First-principles data

crystal; system; method; remark; ⁶⁷Zn quadrupolar coupling constant C_Q [MHz]; asymmetry parameter η of the electric field gradient tensor
amorphous InGaZnO4 (cooled at 3 K/ps); "Zn atom (bonded to 4 O; 3.46 Å from the defect) at an O vacancy (charge 0; the missing O was bonded to 2 Ga and 1 Zn; nearest metals Zn at 1.4 Å, Ga at 1.6 Å, Ga at 2.6 Å, Ga at 3.2 Å and Zn at 3.5 Å)"; r2SCAN; "such values missed their lab check; a learned potential made the glass"; 12.7; 0.71